DFT results

- CaMg2O12S3 (space group #176), magnesium-site lithium, 1 in 4: GGA-PBE substitution energy 3.71 eV